crystal, case, method, remark, result
reaction Mo(CH3C(CH2)(CH3)N)* → Mo* + CH3C(CH2)(CH3)N* on Si-terminated hexagonal MoSi2(10-11), -, rev-vdW-DF2, "this method missed its lab check; the saddle has no imaginary mode on a rigid slab; the surface itself rearranges; the barrier may be too low, as DFT didn't follow the whole path; a much lower path may exist", energy barrier for the surface reaction from the adsorbed initial state 1.59 eV
interstitial H in amorphous In-Zn oxide (In:Zn = 2:1), 168-atom sample no. 6, HISS + transition-state theory with r²SCAN prefactors, "a learned potential made the glass; the activation energy is too high, to judge by measurements", "log D (base 10, D in cm²/s) for the +1 charge state at 100 °C -15.8; log D (base 10, D in cm²/s) for the +1 charge state at 200 °C -12.9; log D (base 10, D in cm²/s) for the +1 charge state at 300 °C -11.0; log D (base 10, D in cm²/s) for the +1 charge state at 400 °C -9.7"